DFT results

Q: What does DFT (PBE) give for a neutral Ge-site vacancy (V_Ge) (site 2 of 6) in Ge3Si [#156] (32 atoms per supercell)?
A: The calculated electronic gap between occupied and empty levels is 0.000 eV.